First-principles data

Ga4Sn3Ge (space group I-42m) was studied in GGA-PBEsol, where its E_f equals 0.05 eV per atom.